HCHO adsorbed on fluorinated α-Al2O3(0001), with 15.3 bridging F per nm², coverage 0.73 per nm², intact by r2SCAN+rVV10 => closest nonbonded contact between adsorbate O and surface Al 3.23 Å, largest change in carbon-oxygen bond length on adsorption 0.003 Å, largest change in carbon-hydrogen bond length on adsorption -0.001 Å
reaction [Ag(C3H4N2)(H2O)2]⁺ ⇌ [Ag(C3H4N2)(OH)] + H2O + H⁺ in aqueous solution, ligand, in any protonation state: imidazole by r2SCAN-D4/SMD//B3LYP-D4 with no outer waters and a literature proton hydration energy (remark: the same calculation in ωB97M-V/SMD missed its lab check; the method's mean absolute error on like measurements is 4.0 log units) => −log₁₀ Ka (T = 25 °C) 8.0
a 3-atom Ti cluster on TiN(111), with a full layer of O in the places of the next N, unreacted with the surface by DFT-PBEsol (remark: the same calculation in r2SCAN+rVV10 missed its lab check; its magnetic state differs between methods; an idealized termination) => energy of the heaped or upright form less the flat-lying form 2.41 eV
gas-phase ion-pair formation e⁻ + Co(allyl)(CO)3 → Co(allyl)(CO)2⁻ + CO⁺ + e⁻ by ωB97M-V//ωB97X-D3(BJ) (remark: not checked against measurements; the double hybrid and the other functionals disagree) => thermodynamic threshold (T = 0 K) 14.29 eV
gaseous Zr2(C6H15NSi)2(NMe2)4 (C6H15NSi has SMILES CC(C)(C)[Si](C)(C)[N-2]), from the crystal with space group P21/c, 2 formula units per primitive cell by rev-vdW-DF2 => dipole moment μ 0.00 D, lowest harmonic wavenumber 11 1/cm, mean Zr-N bond length 2.070 Å, mean bridged Zr-Zr distance 3.101 Å
S substituting for Ti at the metastable form of the coincidence interface of C54 TiSi2(001) with N-terminated TiN(111), substituting on the most compressed Ti site, one solute atom per 1.38 nm², matched at 7:19 surface cells, rotated by 4.2°, TiN strained by -3.1% and -3.6%, with a the shortest axis and c the longest by DFT-r2SCAN (remark: not checked against measurements; an idealized interface, with no sites tried inside the TiN; the clean interface may be only metastable; the solute relaxes over 1 Å off that site) => ΔE_seg from a substitutional site in bulk TiSi2 (negative = attractive) -1.75 eV
Si0.5Ge0.5(100)-(2×1), with one Cl on each dimer atom, after adsorbing 19.6 O per nm², 1.23 nm² cell by r2SCAN+rVV10 (remark: a rebuilt layer, which a real surface needn't reach; from a provisional projection; one random arrangement of the alloy) => O-Si ICOHP (avg.), added O attached to 2 Si -8.76 eV, average covalent bond order ICOBI between O and Si for newly added O bonded to 2 Si 0.75
an O vacancy near the interface of amorphous SiO2 on amorphous InGaZnO4 (model 2), 3.0 Å into the amorphous SiO2 from interface 2, at a site bonded to 2 Si by DFT-r2SCAN (remark: one site in one model; a metastable level in HSE06; a nearby site is lower; a lower state of another sort isn't counted; the same calculation in HSE06 missed its lab check) => E(+1/0) − EV, with EV of amorphous InGaZnO4 1.18 eV
InP, P(i) defect, charge +1, atom: In with 3 P at 2.45 to 2.48 Å, part of the defect by DFT-r2SCAN => ground-state q_Bader(In) 0.75 e, change in In Bader charge relative to the perfect crystal -0.07 e
gaseous ZnEt(OMe), name: ethyl(methoxo)zinc by ωB97X-D3(BJ) => vibrational zero-point energy 2.894 eV
cubic MgCu4In (F-43m), at the r2SCAN equilibrium geometry by DFT-HSE06 => Sharvin conductance per unit area through the (001) plane 0.922 ×10¹⁵ S/m², Sharvin conductance per unit area through the (110) plane 0.963 ×10¹⁵ S/m², Sharvin conductance per unit area through the (111) plane 0.930 ×10¹⁵ S/m²
adsorbate-free Rh(111), C atom (in C2H5; bonded to 3 H and C) of reacted ZnEt2 (split into C2H5Zn (on Rh) and C2H5 (on Rh)), surface coverage 1.01 nm⁻² by PBEsol ΔSCF on r2SCAN+rVV10 geometries (remark: its lab check passed, but had no case like this; other products may be lower) => C 1s binding energy (referenced to the Fermi level, calibrated to one measured line) 284.07 eV
gas-phase reaction CH3CH2SH + Si(O)(OSiH3)3 → CH3CHSH + Si(OH)(OSiH3)3, second reactant: a molecular model of a non-bridging oxygen, which is an Si-O radical; surface modeled: silica by PBE0-D3(BJ)//ωB97X-D3(BJ) (remark: not checked against measurements) => ΔrH(298 K) -119.8 kJ mol⁻¹
Ni3Sn-type MoRh3 by RPBE + Boltzmann transport (remark: the same calculation in r2SCAN missed its lab check) => electron-phonon resistivity at 673 K along [100] 48.4 μΩ-cm, phonon-limited electrical resistivity along c at 673 K 48.4 μΩ-cm, average electrical resistivity over crystal directions at 673 K, phonon scattering only 48.4 μΩ-cm
amorphous In-Ga-Zn oxide (In:Ga:Zn = 1:1:2), H atom (neighbours Ga at 1.66 Å (which has 4 O), In at 2.17 Å (4 O); nearest O at 2.38 and 2.51 Å) at an O vacancy holding one H (charge 0; as H on metal; the missing O was bonded to 2 Ga and 1 Zn; nearest metals Ga at 1.9 Å, Zn at 2.5 Å, Ga at 2.7 Å, Zn at 3.1 Å and Zn at 3.2 Å) by HSE06 on r2SCAN geometries (remark: not checked against measurements; a learned potential made the glass; this form is never the stable one in HSE06) => A_iso(¹H) 13.2 MHz, ¹H HFCC (smallest-magnitude principal component) 11.2 MHz, second-strongest principal hyperfine coupling to the hydrogen-1 nucleus 11.3 MHz, ¹H hyperfine coupling tensor principal component (largest in magnitude) 17.0 MHz
non-crystalline In–Ga–Zn oxide with [In]:[Ga]:[Zn] = 1:2:1, O atom (bonded to 1 In and 2 Ga; 3.64 Å from the defect) at an O vacancy (charge 0; the missing O was bonded to 3 In; nearest metals In at 1.8 Å, In at 2.0 Å, In at 2.6 Å, Ga at 3.4 Å and Ga at 4.0 Å) by HSE06 on r2SCAN geometries (remark: such values missed their lab check; a learned potential made the glass; includes a lasting rearrangement of the glass) => ¹⁷O quadrupole coupling constant (C_Q) 5.25 MHz